Computed values

According to DFT-HSE06, Na2ZrCl6 in R-3, no. 148 has a calculated monolayer energy gap of 5.22 eV. According to r²SCAN+rVV10, a disordered solid solution of Pd0.5Ni0.5Te2 in P-3m1, no. 164 has a mean first-shell distance R for Pd–Te pairs of 2.70 Å and a mean first-shell distance R for Ni–Te pairs of 2.59 Å. At the r²SCAN with HSE06 band edges level, F on Se's site in Li8N2Se in I41md shows a 0–0 transition energy for hole capture starting from charge state 0 of 1.76 eV, a reorganisation energy λ for hole capture by a centre of charge 0 of 0.64 eV, a mean phonon energy Eph for capture of a hole by the 0 charge state of 55 meV, a lower bound on the electron–phonon coupling strength (Huang–Rhys S) for hole capture at defect charge 0 of 11.6, a classical barrier for nonradiative hole capture in charge state 0 of 0.49 eV and a luminescence band maximum for radiative capture of a hole by the defect with charge 0 of 1.12 eV. At the r²SCAN+rVV10 level, CuAsO4 in C2/m, no. 12 shows an enthalpy of formation of -0.9 eV/atom. At the r²SCAN+rVV10 level, Rb8ThO6 in R-3, no. 148 shows a first-neighbor distance r(Th–O) of 2.40 Å and a first-neighbor distance r(Rb–O) of 2.64 Å. According to r²SCAN with HSE06 band edges, the point defect K(Ba) in double perovskite Ba2InNbO6 has a number of singly occupied orbitals in the +1 charge state of 0.00, a number of singly occupied orbitals in the 0 charge state of 1 and a number of singly occupied orbitals in the -1 charge state of 0.00. According to DFT-r2SCAN, the (110) Fe3O4 surface in Imma, no. 74 (outermost layer Fe2O4, subsurface Fe) has a workfunction of 4.8 eV. In the lab, Fe3O4 (magnetite, Fd-3m) shows a work function of 5.2 eV (approximate value). According to r²SCAN with HSE06 band edges, the point defect O(i) in MgP2O6 in C2/c, no. 15 has a ZPL energy for electron capture by the 0 charge state of 4.42 eV, an E_rel (e⁻ capture at q = 0) of 4.05 eV, a mean phonon energy of the q → q − 1 electron-capture transition with q = 0 of 102 meV, a Huang–Rhys factor S (lower bound, electron capture, q = 0) of 39.5 and a classical activation energy for non-radiative electron capture by a centre of charge 0 of 0.01 eV. According to DFT-HSE06, the (001) SrBeF4 surface in P2_1/c, no. 14 (outermost layer F, subsurface F, Sr and BeF, from the bulk band edges) has a conduction band minimum below the vacuum level of 0.4 eV. At the r²SCAN+rVV10 level, the (010) Ge4Te3S surface in P2/c, no. 13 (outermost layer Te, subsurface Te and 2 Ge) shows an average surface stress (fxx + fyy)/2 (positive in tension) of 0.5 N/m. According to DFT-r2SCAN, the Va(B)–Be(B) pair in BN in F-43m, no. 216 (remark: Be_B–v_B can rearrange into a lower defect) has an Eb for Be(B)′ + Va(B)^• → (Be(B)-Va(B))^× (positive means attraction) of 0.65 eV, an Eb for Be(B)′ + Va(B)^× → (Be(B)-Va(B))′ (positive means attraction) of -0.10 eV and an Eb for Be(B)′ + Va(B)′ → (Be(B)-Va(B))′′ (positive means attraction) of -0.60 eV. According to r²SCAN+rVV10, Ag2SnSe3 in Imm2 has an enthalpy of formation of -0.3 eV/atom.